m-HfO2, C–W defect pair (CO–WHf), energetically preferred configuration in each charge state / r²SCAN (remark: not checked against measurements) / relaxation volume (charge -2, Fermi level at the valence band top): 6.9 Å³ / relaxation volume (charge -2, Fermi level at the conduction band bottom): 5.1 Å³
conversion of adsorbed Si2H6 to 2 SiH3 adsorbates on acac/Ir(211) at a surface ligand density of 1.6 nm⁻², 1.82 nm² cell, acac: acetylacetonate / r²SCAN+rVV10//rev-vdW-DF2 (remark: not checked against measurements; it may split as it lands; a bond is so stretched that an adsorbate may be little more than its pieces; the layer rearranges into a higher form than its reference, and a lower one may exist; an adsorbed state may be short-lived; the layer has a lower arrangement that the search missed) / reaction energy (each species adsorbed separately): -4.37 eV
alpha-quartz SiO2 [P3_221, trigonal], Hf–Sn defect pair (HfSi–SnSi), charge -1, spin 1/2, about C1 symmetry, nucleus: O with 2 Si at 1.61 to 1.62 Å, 3.14 Å from the atom with the most spin / HSE (remark: a lower, rearranged state exists) / isotropic ¹⁷O hyperfine coupling a: -40.4 MHz / axial ¹⁷O hyperfine coupling b (A∥ = a + 2b): -4.01 MHz / quadrupole coupling eQVzz/h of ¹⁷O: -5.70 MHz / field-gradient asymmetry η: 0.16 / net spin on the atom (in its Voronoi cell): 0.063 electrons / net s spin on the atom (in its PAW sphere): 0.004 electrons
GaP, Os-on-Ga substitution (OsGa), charge 0, spin 1/2, about C3v symmetry, nucleus: Ga with 4 P at 2.36 to 2.37 Å, 3.93 Å from the atom with the most spin, mean of 3 alike / HSE / net spin on the atom (in its Voronoi cell): 0.036 electrons / net s spin on the atom (in its PAW sphere): 0.013 electrons / net p spin on the atom (in its PAW sphere): 0.020 electrons / net d spin on the atom (in its PAW sphere): 0.004 electrons
substrate-free Hf0.5Zr0.5O2 film with a thickness of 4 cation layers, cut parallel to the (101) plane of the polar Pca21 crystal, polar axis along c, alternating Hf and Zr planes, 1 OH⁻ adsorbed on the positive surface and 1 H⁺ on the negative surface per 37 Å² cell / one-shot HSE06 on r²SCAN+rVV10 orbitals and geometries (remark: not checked against measurements; sensitive to the arrangement of H; the k-mesh can miss a band edge) / electron affinity (from the bulk band edge, polarization's positive face): 1.42 eV / electron affinity (from the bulk band edge, polarization's negative face): 1.58 eV
monoclinic ZrO2(-111) hydroxylated to 4.5 bridged OH groups/nm², Hf atom (bonded to 4 Br, and to 2 O of the surface) of intact adsorbed HfBr4, adsorbed at an areal density of 0.75/nm² / HSE06 ΔSCF on r²SCAN+rVV10 geometries (remark: not checked against measurements; a bond of the surface opens; less sure for a transition metal in a compound) / core-level Hf 4f7/2 binding-energy shift (relative to Hf bonded to 4 Br in gaseous HfBr4): -2.28 eV
aqueous-phase reaction between S(O)2(OH)(OOH) and Si(OH)(GeH3)3 forming H2SO4 and Si(OH)(GeH3)2(OGeH3), 1 mol dm⁻³ in pure water, undissociated forms, no explicit solvent / ωB97M-V/C-PCM//B3LYP-D4 (remark: checked against only a few measurements) / Gibbs energy of reaction at 25 °C: -465.0 kJ/mol
MoH2Cp2 adsorbed on Si-terminated tetragonal MoSi2(112) precovered with 3.6 N(CH3)2 per nm², 1.65 nm² cell / rev-vdW-DF2 (remark: this method missed its lab check on clean surfaces; an adsorbed state may be short-lived; it binds differently on the clean surface) / change in adsorption energy from the clean surface (positive if weaker): 0.86 eV
the reaction WOF4* → WOF3* + F* on Si-terminated tetragonal WSi2(112) precovered with 12.1 O per nm², 1.24 nm² cell / RPBE//rev-vdW-DF2 (remark: the barrier may be too high, as the path starts above the reactants' lowest state; the surface itself rearranges; the layer rearranges into a higher form than its reference, and a lower one may exist; may include a further rebuilding of the surface; DFT didn't follow the whole path; an earlier saddle may be higher; the clean surface's value is doubtful) / energy of the transition state less that on the clean surface, both relative to the gas: 1.09 eV
RuCp2 adsorbed on Al/Ru-terminated RuAl(110) / detailed balance with unit sticking on r²SCAN+rVV10//rev-vdW-DF2 (remark: the same calculation in rev-vdW-DF2 missed its lab check on binding energies; the slab's lower magnetic state isn't used) / log10 of the desorption rate constant in s⁻¹ (200 °C): 5.9 / log10 of the desorption rate constant in s⁻¹ (300 °C): 7.7 / log10 of the desorption rate constant in s⁻¹ (400 °C): 8.9
clean (100) facet of MgO, ordered monolayer of the phosphonic acid C10H6F17O3P (R-PO(OH)2 → RPO3H* + H*, R = 1H,1H,2H,2H-perfluorodecyl, H* on a surface anion), Γ = 2.84 molecules nm⁻², 1/cell / r²SCAN+rVV10 on rev-vdW-DF2 geometries (remark: this kind of calculation missed its lab check; such changes were mostly too negative) / change in work function on coating (the step in the vacuum level, with no band bending): 1.20 eV
sinoite (Si2N2O), C–P defect pair (CN–PSi), energetically preferred configuration in each charge state / HSE (remark: the pair may not be bound; not checked against measurements) / relaxation volume (charge -2, Fermi level at the valence band top): 14.1 Å³ / relaxation volume (charge -2, Fermi level at the conduction band bottom): -4.4 Å³ / slope of the formation energy with tensile biaxial strain in the (001) plane (charge -2, Fermi level at the valence band top): -251 meV/% / slope of the formation energy with tensile strain under uniaxial stress along [100] (charge -2, Fermi level at the valence band top): -69 meV/%
interstitial Cu near the interface of amorphous HfO2 on amorphous In3GaZn2O8, 0.5 Å into the amorphous In3GaZn2O8 from interface 2, bonded to 4 O + 1 Zn at charge +3, bonded to 2 O + 1 Zn at charge +1 / HSE (remark: one site in one model; this method missed its lab check) / isotropic Cu-63 hyperfine coupling of the atom with the most spin (charge state +2): -258.0 MHz
vapor-phase GeH2 insertion into a bond of AlF3 producing Al(GeH2F)F2 / PW6B95-D3(BJ)//ωB97X-D3(BJ) (remark: a species has a lower isomer) / reaction enthalpy at 298 K: -64.2 kJ/mol
IrAl [Pm-3m, cubic], freestanding 2.44-nm-diameter nanowire oriented along the [100] direction, 104 atoms/cell, cell formula Al52Ir52 / RPBE on rescaled r²SCAN geometries (remark: this method missed its lab check on elements' work functions) / work function: 4.18 eV
gas-phase dissociative electron attachment e⁻ + NbPhF4 → NbF4⁻ + Ph / B2GP-PLYP-D3(BJ)//ωB97X-D3(BJ) (remark: not checked against measurements) / thermochemical threshold energy at 0 K: 1.39 eV